Calculated properties

r²SCAN gives O hopping between interstitial positions in Al (aluminum) (Fm-3m) (at the highest saddle for diffusion in three dimensions, O next to 4 Al) a minimum O-Al distance of 1.80 angstrom, a separation of the oxygen atom from the closest ideal O-neighboring aluminum lattice site of 1.50 angstrom and an O jump distance of 1.99 angstrom. r²SCAN predicts that an interstitial O atom (O_i) in CuAl2 (copper dialuminide) (I4/mcm) (most stable site, O next to 4 Al) has a minimum O-Al distance of 1.91 angstrom and a separation of the oxygen atom from the closest ideal O-neighboring aluminum lattice site of 1.81 angstrom.